HSE06 predicts that Zn2PaBr8 (C2/m) has a theoretical minimum direct band gap of 3.26 eV. r2SCAN gives Fe6NiPt (Cmmm) an interband contribution to ε_2 at 0.5 eV of 84, an interband contribution to ε_2 at 0.75 eV of 57, an interband contribution to ε_2 at 1 eV of 31, an interband contribution to ε_2 at 1.25 eV of 23, an interband contribution to ε_2 at 1.5 eV of 22 and an interband contribution to ε_2 at 2 eV of 16. r2SCAN predicts that Sr4SnBi (P4/mmm) has a Drude plasma frequency of 2.28 eV, a root mean square (RMS) electron velocity on the Fermi surface of 4.48 ×10⁵ m/s, a ρ·λ of 45.8 ×10⁻¹⁶ Ω m², a minimum plasma frequency of 2.25 eV, a largest principal plasma frequency of 2.33 eV and a product of bulk resistivity and mean free path (ρ_0λ) along the optimal axis of 44.9 ×10⁻¹⁶ Ω m². r2SCAN+rVV10 gives CsYCoS3 (Cmcm) a shortest Co–S bond length of 2.28 Å, a shortest Y–S bond length of 2.72 Å and a shortest Cs–S bond length of 3.50 Å. r2SCAN+rVV10 predicts that Bi2MgSe4 (Fd-3m) has a mean atoms-in-molecules (AIM) basin volume for Bi of 23.2 Å^3, a mean atoms-in-molecules (AIM) basin volume for Mg of 7.3 Å^3 and a mean atoms-in-molecules (AIM) basin volume for Se of 37.9 Å^3. r2SCAN+rVV10 gives KNaBeBr4 (P2_1/m) a shortest Be–Br bond length of 2.17 Å, a shortest Na–Br bond length of 2.92 Å and a shortest K–Br bond length of 3.21 Å. r2SCAN gives WPt2Si3 (Pmc21) a shortest Pt–Si bond length of 2.39 Å and a shortest W–Si bond length of 2.54 Å. r2SCAN+U gives CsFeOsO6 (P312) a mean atomic volume of 17.3 A^3/atom. r2SCAN predicts that HfIrCuIn (F-43m) has a Drude plasma frequency of 4.68 eV, a root mean square (RMS) electron velocity on the Fermi surface of 5.08 ×10⁵ m/s and a ρ·λ of 11.7 ×10⁻¹⁶ Ω m². r2SCAN predicts that CaP3 (C2/m) (remark: elastically unstable) has an elastic stiffness C46 of 14.4 GPa. r2SCAN gives LaFeRhP2 (I-4m2) an avg. Bader charge (La) of 1.58 e, an avg. Bader charge (Fe) of 0.47 e, an avg. Bader charge (Rh) of -0.43 e and an avg. Bader charge (P) of -0.81 e. HSE06 gives AuV2Te6 (C2/m) a theoretical E_g of 0.00 eV. r2SCAN+rVV10 gives K2CuSnCl5 (Cmc21) a mean atomic volume of 25.5 A^3/atom. r2SCAN+rVV10 gives La6Ge2PN (P2_1/c) an electron occupation of the 5d subshell per lanthanum atom of 1.9, a La 5d-band center vs. E_F (occupied states) of -1.91 eV, an electron occupation of the 4f subshell per lanthanum atom of 0.2, a La 4f-band center vs. E_F (occupied states) of -1.65 eV, an electron occupation of the 4s subshell per germanium atom of 1.4 and a Ge 4s-band center vs. E_F (occupied states) of -7.80 eV. r2SCAN gives NaAgCdF4 (Imma) an electron occupation of the 4d subshell per silver atom of 9.9, a barycentre of the filled part of the Ag 4d band referenced to the valence band edge E_v of -0.59 eV, an electron occupation of the 4d subshell per cadmium atom of 9.9, a barycentre of the filled part of the Cd 4d band referenced to the valence band edge E_v of -6.40 eV, an electron occupation of the 2p subshell per fluorine atom of 5.8 and a barycentre of the filled part of the F 2p band referenced to the valence band edge E_v of -3.24 eV. r2SCAN gives SrMg3Si2 (C2/m) an elastic stiffness C44 of 42.2 GPa, an elastic stiffness C55 of 36.0 GPa, an elastic stiffness C66 of 33.6 GPa, an elastic stiffness C15 of 2.7 GPa, an elastic stiffness C25 of -5.3 GPa and an elastic stiffness C35 of 0.1 GPa. r2SCAN gives cubic Co2NbSn an elastic stiffness C11 of 267 GPa, an elastic stiffness C12 of 147 GPa and an elastic stiffness C44 of 109 GPa. r2SCAN+U predicts that NaU3O8 (P-62m) has an electric field gradient V_zz at Na of 0.84 ×10²¹ V/m², an asymmetry parameter of the electric field gradient at Na of 0.00, a magnitude of e²qQ/h at the Na site of 2.12 MHz and a highest nuclear quadrupole resonance frequency of sodium of 1.06 MHz. r2SCAN gives HfFe4In (F-43m) a Drude plasma frequency of 2.92 eV, a root mean square (RMS) electron velocity on the Fermi surface of 2.18 ×10⁵ m/s, a ρ·λ of 15.7 ×10⁻¹⁶ Ω m² and a spin polarization of the current of 41 %. r2SCAN+U gives MgMnV(PO4)2F2 (P-1) an elastic stiffness C11 of 178 GPa, an elastic stiffness C12 of 57.4 GPa, an elastic stiffness C13 of 64.7 GPa, an elastic stiffness C22 of 282 GPa, an elastic stiffness C23 of 74.7 GPa and an elastic stiffness C33 of 159 GPa. r2SCAN gives Hf2TiInB (P4/mmm) a Re(ε) at 633 nm of 16 and an imaginary part of the dielectric function at 633 nm of 17. r2SCAN predicts that Mn6C2N (P-31m) has a saturation magnetization of 1.96 T and a Fermi-level spin polarization of -38 %. r2SCAN gives Rb2ReF6 (P-3m1) an energy above the convex hull of 0.0 meV atom⁻¹, an E_coh per atom of 4.37 eV per atom, a density of 5.27 g cm⁻³ and a ΔE_f with SOC of -2.777 eV per atom. r2SCAN gives Sr2GaAl7 (P-4m2) an avg. Bader charge (Sr) of 1.34 e, an avg. Bader charge (Ga) of -1.14 e and an avg. Bader charge (Al) of -0.22 e. r2SCAN gives NbPt12Al3 (P4/mmm) a shortest Pt–Al bond length of 2.68 Å, a shortest Pt–Pt distance of 2.75 Å and a shortest Nb–Pt bond length of 2.77 Å. r2SCAN shifted to the HSE06 gap predicts that Sr2YPaN4 (P2/m) has a theoretical onset energy in excess of the band gap E_g of 0.29 eV, a direct-transition absorption onset at α = 10 × 10⁴ cm⁻¹ of 2.88 eV, an absorption coefficient at 589 nm from direct transitions of 1.6 per μm and an ideal solar cell efficiency η (thickness L = 0.5 μm, direct absorption) of 18.7 %. r2SCAN+U gives Ra2GdMoO6 (I4/mmm) an electron density-of-states effective mass of 1.7 m_e, an effective density of states for electrons at T = 300 K of 5.7e+19 cm⁻³, a gap to the next-higher conduction band in the same spin channel of 0.27 eV, a hole effective mass of 5.0 m_e, a hole density-of-states effective mass of 9.1 m_e and a valence band effective density of states N_v at 300 K of 6.9e+20 cm⁻³. r2SCAN+rVV10 predicts that YbTe (Fm-3m) has an interband contribution to ε_2 at 3 eV of 2.6 and an interband contribution to ε_2 at 5 eV of 9.0. r2SCAN predicts that ZrPt8Al2 (Immm) has a shortest Pt–Al bond length of 2.54 Å and a shortest Zr–Pt bond length of 2.72 Å. r2SCAN gives Na2BaCuF8 (P-1) a theoretical E_g of 1.29 eV. r2SCAN predicts that NbAuB (Cmcm) has a Re(ε) at 633 nm of 0.52 and an imaginary part of the dielectric function at 633 nm of 19. r2SCAN predicts that CuAu4Zn2Ge (R-3m) has an interband contribution to ε_2 at 3 eV of 9.7 and an interband contribution to ε_2 at 5 eV of 4.6.